Computed values

When the titanium gallium germanide Ti2GaGe3 (Amm2) is calculated with HSEsol, the density of states within about 0.4 eV of the Fermi energy is 0.268 states/eV per atom.

When a neutral Si vacancy (site 1 of 2) in MgRh2Zn3Si2 (P3m1) (32-atom cell, from the pure elements) is calculated with TM (remark: doubtful: it includes the strain energy of another functional's geometry), the formation energy is 2.5 eV.

We ran r²SCAN on S on the Te site (S_Te) (site 2 of 3) in a sheet of tantalum telluride Ta2Te3 (1 in every 18 substituted) (remark: doubtful) and found that its WF is 4.9 eV.

We ran r²SCAN on Nb on the Zr site (Nb_Zr) in hafnium zirconium carbide Hf2ZrC2 (R-3m) (1 in every 7 substituted) and found that its lattice constant a is 3.299 Å, its length of lattice vector c is 23.94 Å, its average distance from the impurity site to the 6 nearest atoms is 2.331 Å and its change in cell volume per atom is -1.009 %.

We ran optB88-vdW on a neutral As-on-Si antisite defect (As_Si) in Ti2SiAs3 (P-4m2) (simulation box of 48 atoms) and found that its density of states within about 0.4 eV of the Fermi energy is 0.346 states/eV per atom.

When O on the F site (O_F) in Hg3S2F2 (I2_13) (25% O doping) is calculated with GGA-PBEsol, the total spin moment ms of the cell is 1 Bohr magnetons and the max. atomic spin moment ms is 0.504 Bohr magnetons.

We ran LDA on S on the O site (S_O) in MnMgC2O6 (R-3) (1 in every 18 substituted) and found that its computed widest gap in the density of states around EF is 1.484 eV and its computed energy gap between occupied and unoccupied states is 1.484 eV.

When the (101) surface plane of Ba-Mg-In compound Ba5Mg4In4 (C2/m) (thickness t = 14.1 Å) is calculated with TM, the density of states within about 0.2 eV of the Fermi energy is 0.900 states/eV per atom.

When the (100) surface plane of Ta-Pt-Ni compound TaPt2Ni (Pmmn) (thickness t = 8.8 Å) is calculated with HSE06 (remark: doubtful: it includes the strain energy of another functional's geometry), the γ_surf is 2.2 J/m².

When the cobalt nickel germanide CoNi3Ge4 (Pm) is calculated with vdW-DF3-opt2, the density of states within about 0.4 eV of the Fermi energy is 0.367 states/eV per atom.

We ran GGA-PBEsol on Mo on the Al site (Mo_Al) in rhombohedral perovskite lanthanum aluminate (1 in every 8 substituted) and found that its total spin moment ms of the cell is 3.001 Bohr magnetons and its max. atomic spin moment ms is 2.111 Bohr magnetons.

When a neutral Ti vacancy (V_Ti) in Ti-Ta-Cu compound TiTaCu (P4/nmm) (simulation box of 24 atoms) is calculated with vdW-DF2, the density of states within about 0.4 eV of the Fermi energy is 0.946 states/eV per atom.

We ran r2SCAN-L on N on the O site (N_O) (2-fold site) in BaO8Cl2 (Fddd) (1 in every 32 substituted) and found that its total spin moment ms of the cell is 1 Bohr magnetons and its max. atomic spin moment ms is 0.529 Bohr magnetons.

We ran WC on the perovskite sodium iron trifluoride (001) surface (thickness t = 8.1 Å) and found that its WF is 3.4 eV.

When the Hg2MgSSe2 (010) surface (Cmc2_1) (thickness t = 3.6 Å) is calculated with r²SCAN, the IP is 5.8 eV.

When the calcium tantalum carbide Ca2Ta25C27 (Immm) (near configuration) is calculated with r²SCAN, the d_min(Ca–Ca) is 3.119 Å.

We ran r²SCAN on Ag on the Mg site (Ag_Mg) in magnesium nickel arsenide Mg2Ni3As (P6_3/mmc) (1 in every 12 substituted) and found that its density of states within about 0.4 eV of the Fermi energy is 0.500 states/eV per atom.

When an ultrathin sheet of rhodium(III) bromide (RhBr3) (C2/m) (3-layer-thick film) is calculated with HSE06+D3, the average nearest-neighbor distance is 2.474 Å, the vertical height h between the lowest and highest atoms is 15.32 Å and the average layer-to-layer distance is 6.263 Å.

We ran LDA+U on AlZnNO (Pca2_1) and found that its conduction-band effective mass is 0.29 m₀.

We ran r2SCAN+SOC on Bi on the Sn site (Bi_Sn) (site 2 of 2) in Pd-Ag-Sn compound Pd15AgSn4 (P4/mmm) (1 in every 8 substituted) and found that its density of states within about 0.4 eV of the Fermi energy is 0.564 states/eV per atom.

We ran r²SCAN on neutral interstitial C (C_i) in Nb-Ir compound NbIr7 (Fm-3m) (simulation box of 32 atoms) and found that its largest displacement magnitude among host-lattice atoms is 0.188 Å.

When the (010) surface of Ga2Al3N5 (C2/m) (8.2 Å film) is calculated with r²SCAN, the γ_surf is 1.3 J/m².

We ran PBEsol+D3(BJ) on Bi substituting for Sn in SnSeTe (Pnma) (1 in 8) and found that its density of states within about 0.4 eV of the Fermi energy is 0.303 states/eV per atom.

We ran r²SCAN on Sn on the In site (Sn_In) (5-fold site) in Ba-Mg-In-Ga compound Ba2Mg4In3Ga (C222) (1 in every 9 substituted) and found that its density of states within about 0.4 eV of the Fermi energy is 0.532 states/eV per atom.